DFT results

| crystal | space group | functional | ΔE (α-NaFeO2 type − this phase) [meV/atom] |
|---|---|---|---|
| RbInO2 | I-42d | r²SCAN+rVV10 | -84 |